DFT results

LiCo5Al6 (Cmmm) by DFT-r2SCAN → resistivity times mean free path along worst axis 31.3 ×10⁻¹⁶ Ω m², spin polarisation of current 12 %
Nb5Se4 (I4/m) by DFT-r2SCAN → resistivity times mean free path along worst axis 28.0 ×10⁻¹⁶ Ω m²
Ni2PdSi2 (C2/m) by DFT-r2SCAN → resistivity times mean free path along worst axis 26.4 ×10⁻¹⁶ Ω m²
Ag3AuTe2 (P-1) by r2SCAN+rVV10 → resistivity times mean free path along worst axis 88.2 ×10⁻¹⁶ Ω m²
ScZr3 (Pmm2) by DFT-r2SCAN → resistivity times mean free path along worst axis 38.4 ×10⁻¹⁶ Ω m²
Ge3PS4Y8 (R-3m) by DFT-r2SCAN → resistivity times mean free path along worst axis 42.4 ×10⁻¹⁶ Ω m²
Ba5Eu (Cmmm) by DFT-r2SCAN → resistivity times mean free path along worst axis 90.8 ×10⁻¹⁶ Ω m², spin polarisation of current -13 %
Pd8Sn2Te (I4/mmm) by DFT-r2SCAN → resistivity times mean free path along worst axis 16.4 ×10⁻¹⁶ Ω m²
BaRhIn (C2/m) by DFT-r2SCAN → resistivity times mean free path along worst axis 53.1 ×10⁻¹⁶ Ω m²
Al2MgZn6 (Immm) by DFT-r2SCAN → resistivity times mean free path along worst axis 11.2 ×10⁻¹⁶ Ω m²
Ta6Nb5Ir (Immm) by DFT-r2SCAN → resistivity times mean free path along worst axis 10.3 ×10⁻¹⁶ Ω m²
La2NiAu3Sn4 (P-4m2) by DFT-r2SCAN → resistivity times mean free path along worst axis 31.5 ×10⁻¹⁶ Ω m²